- amorphous InGaZnO4 of low density (5.24 g/cm³), In atom (bonded to 5 O at 2.09 to 2.22 Å), defect-free, quenched sample 4: r²SCAN with semicore states (remark: such values missed their lab check, which had only other elements; a learned potential made the glass) nuclear quadrupole interaction constant C_Q(¹¹⁵In) 242 MHz